reaction AlFI2(g) → AlI2(g) + F(g) / r2SCAN-D4//ωB97X-D3(BJ) (remark: not checked against measurements) / bond strength (BDE, 0 K) 6.31 eV
gas-phase dissociation Sn(CH2Ph)Cl3 → SnCl3 + CH2Ph / ωB97M-V//ωB97X-D3(BJ) (remark: not checked against measurements) / bond strength (BDE, 0 K) 2.42 eV
the gas-phase dissociation SiF4 → SiF3 + F / B2GP-PLYP-D3(BJ)//ωB97X-D3(BJ) (remark: not checked against measurements) / bond strength (BDE, 0 K) 6.95 eV
the gas-phase dissociation Ru(allyl)Br(CO) → RuBr(CO) + allyl / r2SCAN-D4//ωB97X-D3(BJ) (remark: not checked against measurements; a ground state's spin is unsure) / bond strength (BDE, 0 K) 3.35 eV
gas-phase dissociation GeH3(OMe) → GeH2(OMe) + H / ωB97M-V//ωB97X-D3(BJ) (remark: not checked against measurements) / bond strength (BDE, 0 K) 3.48 eV
SiCl2(OH)2 → SiCl2(OH) + OH (gas phase) / ωB97M-V//ωB97X-D3(BJ) (remark: not checked against measurements) / bond strength (BDE, 0 K) 5.69 eV
gas-phase dissociation SiCl3(NEt2) → SiCl3 + NEt2 / ωB97M-V//ωB97X-D3(BJ) (remark: not checked against measurements) / bond strength (BDE, 0 K) 4.22 eV
the gas-phase dissociation TiF2(NH3) → TiF2 + NH3 / ωB97M-V//ωB97X-D3(BJ) (remark: not checked against measurements) / bond strength (BDE, 0 K) 1.20 eV
the gas-phase dissociation SeMe(SMe) → SeMe + SMe / CCSD(T)//ωB97X-D3(BJ) (remark: not checked against measurements) / bond strength (BDE, 0 K) 2.37 eV
the gas-phase dissociation NiHI → NiI + H / B2GP-PLYP-D3(BJ)//ωB97X-D3(BJ) (remark: not checked against measurements) / bond strength (BDE, 0 K) 1.61 eV
gas-phase dissociation Mn(MeCp)(CO) → Mn(MeCp) + CO / B2GP-PLYP-D3(BJ)//ωB97X-D3(BJ) (remark: not checked against measurements; spin-contaminated) / bond strength (BDE, 0 K) 0.34 eV
reaction YOBr(g) → YBr(g) + O(g) / r2SCAN-D4//ωB97X-D3(BJ) (remark: not checked against measurements) / bond strength (BDE, 0 K) 7.23 eV